DFT results

Compound & Method & Energy relative to the initial configuration [eV] \\
\hline
Si: silicon with 2 C, 1 Ge and 1 H added, and 1 Si removed, in charge state −1, structure 1e8a7c & r²SCAN & -1.03 \\
HfO2: monoclinic HfO2 with 1 Ag, 2 N and 1 H added, and 3 O removed, structure 924ab5 & PBEsol & 0.46 \\
SiC: 4H-SiC with 2 Cl and 1 H added, in charge state +2, structure 14fd42 & PBEsol & 0.16 \\
GaN: GaN with 2 C and 1 Si added, and 1 Ga and 1 N removed, in charge state +2, structure 7f46d6 & PBEsol & -0.68 \\